Ni4Mn3Fe2Si3O16 [R3m] / r2SCAN / ΔH_f -2.0 eV per atom
Fe4S3 [P63] / r²SCAN+rVV10 / crystallographic density D_x 4.42 g/cc / energy above the convex hull of competing phases 72 meV/atom / cohesive energy of the solid 4.52 eV per atom
TbMo2Fe10 [Immm] / r2SCAN / crystallographic density D_x 8.51 g/cc / energy above the convex hull of competing phases 62 meV/atom / DOS at E_F 0.59 per eV per atom; vs experiment: TbMo2Fe10 (ThMn12 type, I4/mmm): density 8.6411 g/cm³ (theoretical density from lattice constants)
Sr2CrRuO6 [Cmc2_1] / r2SCAN / maximum magnetic moment on an individual atom 2.03 Bohr magnetons / saturation magnetization 0.00 T